compound  symmetry  case  method  remark  result
reaction producing YCl3(H2O) plus Y(OH)3(H2O) from Y(OH)2(OYCl2(H2O))(H2O) and HCl in aqueous medium  -  un-ionized molecules at 1 M in pure water, without explicit solvation  r2SCAN-D4/SMD//B3LYP-D4  checked against only a few measurements  Gibbs energy of reaction at 25 °C -18.1 kJ/mol
gaseous Ta(SH)2  -  name: bis(sulfanyl)tantalum  ωB97X-D3(BJ)  a ground state's spin is unsure  Ta-S distance (center to ligand) 2.303 Å; S-Ta-S angle 145 degrees
InGaZnO4  P2/m  Li on Zn's site next to Zn on Ga's site, with its cations ordered, in its lowest form at each charge  HSE06  the supercell may bias an open shell's anisotropy; not checked against measurements  lowest principal value of the elastic dipole (positive if it expands the crystal) (charge +1, Fermi level at the valence band top) 4.4 eV; middle principal value of the elastic dipole (positive if it expands the crystal) (charge +1, Fermi level at the valence band top) 4.9 eV; highest principal value of the elastic dipole (positive if it expands the crystal) (charge +1, Fermi level at the valence band top) 8.9 eV
anatase titanium(IV) oxide  -  copper substituting for titanium, charge -1, spin 1, about D2d symmetry, nucleus: Ti with 6 O at 1.90 to 2.01 Å, 3.01 Å from the atom with the most spin, mean of 4 alike  r2SCAN on HSE06 geometries  not checked against measurements  quadrupole coupling eQVzz/h of ⁴⁷Ti -6.88 MHz